| compound | symmetry | system | theory | remark | result |
|---|---|---|---|---|---|
| Ti<sub>2</sub>WAl | P4/mmm | - | PBEsol | - | bulk modulus 153 GPa |
| Rb<sub>3</sub>ClBr<sub>2</sub> | P-3m1 | - | r²SCAN | - | bulk modulus 15 GPa |
| InTe | Fm-3m | -2.4% uniaxial strain along [111] | r²SCAN | - | N(E) within ~0.2 eV of E<sub>F</sub> 0.473 states/eV per atom; average v<sub>F</sub> 9.546 10⁵ m/s; total energy per atom referenced to zero strain 2.358 meV/atom; tension-positive uniaxial stress -0.988 GPa |
| Lu<sub>2</sub>IrCo | P4/mmm | - | N12 | - | magnetic moment 0.09 μB/atom |
| HfTa2WC3 | R3m | - | vdW-DF-C09 | doubtful: it includes the strain energy of another functional's geometry | enthalpy of formation -0.61 eV atom⁻¹ |
| Ga<sub>7</sub>AlN<sub>8</sub> | Cm | at 8 gigapascals | r²SCAN | - | electron effective mass 0.22 m₀ |
| Al<sub>3</sub>Si<sub>5</sub>N<sub>9</sub>O | Pbcm | - | r²SCAN | - | enthalpy of formation -1.25 eV atom⁻¹ |
| Pd<sub>8</sub>TeS | P-4 | sheared by +4.5% between the [110] and [001] axes | r2SCAN+SOC | - | N(E) within ~0.2 eV of E<sub>F</sub> 0.461 states/eV per atom |